formula  case  functional  remark  result
amorphous SiO₂ with a surface OH concentration of 4.1 × 10¹⁴ cm⁻²  etch step (*O)SiF3 + PF3(g) → *OPF2 + SiF4(g) (PF3 breaking the last Si-O back bond; once the site has reacted with 2 HF), surface Si with pre-reaction bonds to F of 1.56, 1.57 and 1.57 Å and to O of 1.60 Å, of which the 1.60 Å one breaks, lateral cell area 1.45 nm²  HSE06-D3(BJ)//r2SCAN+rVV10  not checked against measurements; one patch of a glass that a learned potential made; one site of one small amorphous model; the surface is metastable, as it has a lower form  ΔE_ads prior to reaction (< 0 when bound) -0.33 eV; ΔE_rxn with reactants and products at infinite separation 0.37 eV; ΔEr for the most favorable site identified (isolated reactants → isolated products) 0.06 eV; relative energy of the adsorbed product state (separated reactants = 0) 0.14 eV
(2×1)-reconstructed Si(100) carrying one Cl on every dimer atom  etch step (*Ge)2(*SiCl)SiCl + Cl2(g) → (*Ge)2SiCl2 + *SiCl2 (Cl2 breaking the Si-Si dimer bond; Ge in place of two of the site's Si neighbours), surface unit cell of 1.18 nm²  HSE06-D3(BJ)//r2SCAN+rVV10  not checked against measurements  ΔE_ads before reaction (negative if bound) -0.19 eV; reaction energy relative to the separated reactants -1.56 eV
otherwise H-terminated Ge(110)  reaction SiH3CH3(g) → SiH2CH3* + H* (dissociative adsorption) at two bonded surface atoms (bare Ge and bare Ge), surface cell area 1.36 nm²  HSE06-D3(BJ)//r2SCAN+rVV10  not checked against measurements  adsorption energy of the reactant before it reacts (negative values mean binding) -0.55 eV; reaction energy from separated reactants to product -1.82 eV
clean Ge(001)-2x1, Si top layer  reaction SiH2Cl2(g) → SiH2Cl* + Cl* (dissociative adsorption; the two halves go to the two atoms of one dimer) at whichever two nearby dimer atoms give the lowest path (bare Si and bare Si), surface cell area 2.56 nm²  rev-vdW-DF2//r2SCAN+rVV10  not checked against measurements  adsorption energy of the reactant before it reacts (negative values mean binding) -0.36 eV; reaction energy from separated reactants to product -2.07 eV; product energy referenced to the separated reactants, at the energetically preferred site found -2.13 eV